[r²SCAN+rVV10 in VASP] HCl/TiN(100), clean surface, coverage 0.86 per nm², reacted: split into Cl (on Ti) and H (on Ti), 1 Cl-H bond opened (remark: this method missed its lab check): reactive adsorption energy from the gas (negative if exothermic) = -1.74 eV
[PBEsol on HSE06 geometries] Si(001)/SiO₂/Hf₀.₅Zr₀.₅O₂ stack, model's 2 Hf atoms bonded to five O in the amorphous Hf0.5Zr0.5O2 in a stack (remark: atoms' shifts narrowly missed their lab check; one small model of the interface; the frozen core made Hf's shifts 21% too large in test molecules): mean initial-state Hf 4f binding-energy shift (relative to the mean line inside the amorphous Hf0.5Zr0.5O2) = 0.15 eV, lowest initial-state Hf 4f binding-energy shift (relative to the mean line inside the amorphous Hf0.5Zr0.5O2) = -0.12 eV, highest initial-state Hf 4f binding-energy shift (relative to the mean line inside the amorphous Hf0.5Zr0.5O2) = 0.42 eV
[GGA-PBEsol] hydroxylated MgO(111), with 13.1 bridging OH per nm², band of the bend of OH bonded to three Mg (6 modes per cell) at the reacting site after the step O-H* + MoO2Cl2 → O-MoO2Cl* + HCl, cell covering 0.9 square nanometres (remark: not checked against measurements; the product may have lower forms; less sure, as it couples to atoms that were held): infrared intensity (per cell, field normal to the surface) = 5.5 km/mol
[PBEsol ΔSCF on HSE06 geometries] monoclinic HfO₂(001) film on an amorphous SiO₂ substrate, Hf atom (bonded to 2 H at 1.92 to 2.00 Å and 6 O at 2.09 to 2.57 Å; bonded to the added H; 1.3 Å into the monoclinic HfO2 from the interface) at an O vacancy with added 2 H (charge -2; 1.2 Å into the monoclinic HfO2 from the interface) in a stack (remark: atoms' shifts narrowly missed their lab check; one small model of the interface; the frozen core made Hf's shifts 21% too large in test molecules): core-level Hf 4f binding-energy shift (relative to the mean line inside the monoclinic HfO2 without the defect) = -1.50 eV, initial-state part of the Hf 4f shift (relative to the mean line inside the monoclinic HfO2 without the defect) = -0.75 eV, final-state (screening) part of the Hf 4f shift (relative to the mean line inside the monoclinic HfO2 without the defect) = -0.75 eV